DFT results

| Compound | Space group | Theory | Result |
|---|---|---|---|
| Ca2AgGeSi2 | Fmmm, orthorhombic | r²SCAN | imaginary part of the dielectric constant due to interband transitions at 3 eV 14; imaginary part of the dielectric constant due to interband transitions at 5 eV 7.2 |
| LaPdAl3 | I-4m2 | r²SCAN | imaginary part of the dielectric constant due to interband transitions at 3 eV 10; imaginary part of the dielectric constant due to interband transitions at 5 eV 9.0 |
| Cu4GaSn | Cmcm, orthorhombic | r²SCAN | imaginary part of the dielectric constant due to interband transitions at 3 eV 9.1; imaginary part of the dielectric constant due to interband transitions at 5 eV 7.4 |
| Pd8As2Se | C2/m, monoclinic | r²SCAN | imaginary part of the dielectric constant due to interband transitions at 3 eV 13; imaginary part of the dielectric constant due to interband transitions at 5 eV 5.9 |
| La4ZnGaN | Cmcm, orthorhombic | r²SCAN | imaginary part of the dielectric constant due to interband transitions at 0.5 eV 15; imaginary part of the dielectric constant due to interband transitions at 0.75 eV 34; imaginary part of the dielectric constant due to interband transitions at 1 eV 34; imaginary part of the dielectric constant due to interband transitions at 1.25 eV 35; imaginary part of the dielectric constant due to interband transitions at 1.5 eV 29; imaginary part of the dielectric constant due to interband transitions at 2 eV 18 |
| Ca2Sc2Bi2P | I4/mmm | r2SCAN+rVV10 | imaginary part of the dielectric constant due to interband transitions at 0.5 eV 12; imaginary part of the dielectric constant due to interband transitions at 0.75 eV 7.2; imaginary part of the dielectric constant due to interband transitions at 1 eV 6.0; imaginary part of the dielectric constant due to interband transitions at 1.25 eV 7.6; imaginary part of the dielectric constant due to interband transitions at 1.5 eV 8.3; imaginary part of the dielectric constant due to interband transitions at 2 eV 11 |
| Sr2YScS4 | P2/m, monoclinic | r²SCAN | imaginary part of the dielectric constant due to interband transitions at 3 eV 0.46; imaginary part of the dielectric constant due to interband transitions at 5 eV 4.4 |
| Rh2PdSi | P4/mmm, tetragonal | r²SCAN | imaginary part of the dielectric constant due to interband transitions at 3 eV 12; imaginary part of the dielectric constant due to interband transitions at 5 eV 6.6 |
| La5Sn3As | P6_3/mcm, hexagonal | r²SCAN | imaginary part of the dielectric constant due to interband transitions at 3 eV 11; imaginary part of the dielectric constant due to interband transitions at 5 eV 9.2 |
| YNi2Si3 | I4/mmm, tetragonal | r²SCAN | imaginary part of the dielectric constant due to interband transitions at 3 eV 13; imaginary part of the dielectric constant due to interband transitions at 5 eV 8.7 |
| TaNbPd6 | Pmm2 | r²SCAN | imaginary part of the dielectric constant due to interband transitions at 3 eV 26; imaginary part of the dielectric constant due to interband transitions at 5 eV 8.9 |
| Ba4Sb3 | I-43d, cubic | r2SCAN+rVV10 | imaginary part of the dielectric constant due to interband transitions at 3 eV 6.2; imaginary part of the dielectric constant due to interband transitions at 5 eV 8.0 |